Calculated properties

clean (111) facet of Cu, triisobutylaluminium adsorbed, 1.48 nm² surface unit cell by r²SCAN+rVV10 => shortest Al–Cu distance between the molecule and the surface (Al in the molecule, Cu in the surface) 2.73 Å, Δd_max(Al–C)/d0 upon adsorption 3 %, net molecular charge in the adsorbed state (Bader partitioning) 0.01 e
TiN(111), with a full layer of O in the places of the next N, and H on one O in three, carrying the product of O-H* + Ru(EtCp)(NC4H4) → O-Ru(EtCp)* + pyrrole, H2 adsorbed, 0.93 nm² supercell, gas pressure 10 Pa by transition-state theory on rev-vdW-DF2//r²SCAN+rVV10 (remark: not checked against measurements; the precursor's own reaction is doubtful) => lg θeq for molecular adsorption at 250 °C, with no reactions considered -7.7
non-crystalline HfO2 with 6.7 surface OH groups per square nanometer, reaction [C5H7O2]* + HfCpCl3 → Cl* + [C5H7O2]Hf(C5H5)Cl2* (HfCpCl3 = trichloro(cyclopentadienyl)hafnium) at a full inhibitor layer of acetylacetone (enol) (bound by Hacac + OH* → C5H7O2* + H2O; 3.3 per nm²), 1.19 nm² supercell, gas pressure 10 Pa by transition-state theory on rev-vdW-DF2//r²SCAN+rVV10 (remark: not checked against measurements; from a constrained structure, not a true saddle; in the adsorbed product the ligand only bridges to the surface; one patch of a glass that a learned potential made; the product can fall back, so it assumes a further step that takes 1 s; the true top may be higher; with estimated vibrations) => log10 of the site-normalised net rate (s⁻¹) at 150 °C, parallel reactions not considered -14.3, log10 of the site-normalised net rate (s⁻¹) at 250 °C, parallel reactions not considered -14.2, log10 of the site-normalised net rate (s⁻¹) at 350 °C, parallel reactions not considered -14.3
clean (0001) facet of Ru, reaction Ru(tmm)(CO)3 → C7H5O3Ru* + H* (by C-H scission; Ru(tmm)(CO)3 = tricarbonyl(trimethylenemethane)ruthenium) at a full inhibitor layer of CF3C2H4SH (bound by CF3C2H4SH → C3H4SF3* + ½ H2; 5.7 per nm²), 1.57 nm² surface unit cell by optB88-vdW//r²SCAN+rVV10 (remark: not checked against measurements; a surface atom is drawn up, over an unknown barrier; from a constrained structure, not a true saddle) => ΔE‡ relative to the separated reactants 7.00 eV, activation barrier from the adsorbed state 7.39 eV, TS energy on the inhibited surface relative to that on the uninhibited surface, each at its best site 9.72 eV
clean (110) facet of W, reaction SiH3(NiPr2) → SiH2(NiPr2)* + H* (SiH3(NiPr2) = (diisopropylamino)silane) at a full inhibitor layer of butanethiol (bound by BuSH → C4H9S* + ½ H2; 6.1 per nm²), less one molecule per cell,, 1.48 nm² supercell, gas pressure 10 Pa by transition-state theory on r²SCAN+rVV10 (remark: not checked against measurements; assumes that the H is carried off; from a constrained structure, not a true saddle; the reference layer relaxed to a lower form; the top may be a constrained point on the way into the layer; with estimated vibrations) => log10 of the site-normalised net rate (s⁻¹) at 150 °C, parallel reactions not considered -10.6, log10 of the site-normalised net rate (s⁻¹) at 250 °C, parallel reactions not considered -8.9, log10 of the site-normalised net rate (s⁻¹) at 350 °C, parallel reactions not considered -7.7
fully H-covered 4H-SiC(0001) with one adatom on each top Si site, reaction Si-H* + Ru(PhEt)(Et-chd) → Si-Ru(Et-chd)(PhEt·H)* (Ru(PhEt)(Et-chd) = (1-ethyl-1,4-cyclohexadiene)(ethylbenzene)ruthenium), 0.98 nm² surface unit cell by ωB97M-V//r²SCAN+rVV10 (remark: not checked against measurements; on the hexagonally stacked one of this polytype's two terraces) => ΔE, separated reactants → adsorbed products 1.81 eV
clean (110) facet of Mo, MoO2Cl2 adsorbed on a full inhibitor layer of octylphosphonic acid (bound by OctPO3H2 → PC8H18O3* + ½ H2; 5.9 per nm²), 1.54 nm² surface unit cell by r²SCAN+rVV10 (remark: not checked against measurements) => ΔE_ads for the molecularly adsorbed state (negative = stable) -0.60 eV
Si(110) covered by a monolayer of hydrogen (one atom bound to each uppermost Si), reaction Ge2H6 → GeH2(GeH3)* + H* (opening one of the surface's Si-Si bonds), 1.25 nm² surface unit cell by r²SCAN+rVV10 (remark: not checked against measurements; other bonds change too) => ΔE, separated reactants → adsorbed products 0.64 eV